Simulation summary

When the reaction Cl* + SiMe3(NMe2) → NMe2* + SiMe3Cl (SiMe3(NMe2) = (dimethylamino)trimethylsilane) on (-111) facet of monoclinic HfO2 bearing 2.3 terminal and 6.9 bridging chlorine atoms per square nanometer (1.31 nm² surface unit cell) is calculated with r²SCAN+rVV10 (remark: includes the strain of a crowded layer), the net Bader charge of the reacting Hf atom at the TS is 2.64 e, the net Bader charge of the reacting Cl atom at the TS is -0.74 e, the net Bader charge of the reacting Si atom at the TS is 2.84 e and the net Bader charge of the reacting N atom at the TS is -1.24 e.